According to SevenNet-l3i5 (machine-learned potential), a sulfur substitutional on fluorine (2-fold site) in Zn2SiF8 in C2/m (1/24 substitution) has a substitution energy of 5.19 eV.

According to r²SCAN, Sn2CdZnO6 in R3 has an average volume per atom of 11.9 Å3/atom.

At the r²SCAN level, the PbYb(101) surface in P4/mmm (11.0 Å thick film) shows a specific surface energy of 0.63 J m⁻².

At the BEEF-vdW level, a niobium substitutional on scandium in ZnAu2Sc in Fm-3m (doped with 25% niobium) shows a near-Fermi-level density of states (DOS, window half-width ≈ 0.4 eV) of 0.520 states/eV per atom.

According to PBEsol+SOC, the Au3V(0001) surface in P63/mmc (4.6 Å thick film) (remark: not the ground state) has a net magnetic moment μ of 0.71 Bohr magnetons per atom.

According to SevenNet-l3i5 (machine-learned potential), IrZrAs in Imm2 has an average volume per atom of 17.8 Å3/atom.

According to LDA, the Al2IrLa(11-20) surface in R3m (10.9 Å thick film) (remark: doubtful: it includes the strain energy of another functional's geometry) has a specific surface energy of 1.42 J m⁻².

At the r2SCAN+SOC level, the (11-20) surface of HfZr2TiN4 in P3m1 (7.7 Å film) (remark: doubtful: it includes the strain energy of another functional's geometry) shows a specific surface energy of 2.55 J m⁻².

At the WC level, Ga3Ba in P63/mmc shows a near-Fermi-level density of states (DOS, window half-width ≈ 0.2 eV) of 0.593 states/eV per atom.

At the HSE06 level, a neutral S-on-Se antisite (site 1 of 3) in Sc4SSe5 in C2/m (30-atom cell) shows a near-Fermi-level density of states (DOS, window half-width ≈ 0.4 eV) of 0.027 states/eV per atom.

According to HSE06, the Zn4Pd5Pt4(110) surface in I4/m (20.5 Å thick film) has a computed band-gap energy of 0.00 eV.

At the HSE06 level, a barium substitutional on strontium (14-fold site) in Al6Sr5 in P-6m2 (1/20 substitution) shows a near-Fermi-level density of states (DOS, window half-width ≈ 0.4 eV) of 0.490 states/eV per atom.